| crystal | space group | functional | B<sub>0</sub> [GPa] | experimental value |
|---|---|---|---|---|
| Tb$_2$GeSi | Amm2 | PBEsol | 93 | - |
| Pb3SnO8 | Immm | r2SCAN | 153 | - |
| cubic Br<sub>3</sub>SbSr<sub>3</sub> | Pm-3m | r2SCAN+rVV10 | 30 | - |
| tetragonal MnPt<sub>8</sub> intermetallic | I4/mmm | r2SCAN | 251 | - |
| gray arsenic | - | r2SCAN+D4 | 40 | bulk modulus = 63.1 GPa (298 K) |
| orthorhombic strontium gallium oxide (Sr<sub>3</sub>Ga<sub>2</sub>O<sub>6</sub>) | Cmc2<sub>1</sub> | r2SCAN | 48 | - |
| monoclinic molybdenum iron carbide (Mo<sub>6</sub>Fe<sub>11</sub>C<sub>5</sub>) | C2/m | r2SCAN | 210 | - |
| kappa-aluminum(III) oxide | - | r2SCAN | 223 | Al2O3 (phase not stated): bulk modulus = 255 GPa (single crystal, adiabatic, Birch-Murnaghan fit, shock-wave Hugoniot) |
| HfTe4 | P4/mcc | r2SCAN+rVV10 | 33 | - |
| orthorhombic titanium molybdenum arsenide (TiMoAs<sub>2</sub>) | Pmc2<sub>1</sub> | r2SCAN | 143 | - |
| triclinic CaMnO<sub>8</sub>P<sub>2</sub>Sr | P-1 | r2SCAN+U | 80 | - |
| monoclinic scandium bismuth selenide (Sc<sub>5</sub>Bi<sub>4</sub>Se) | C2/m | r2SCAN | 66 | - |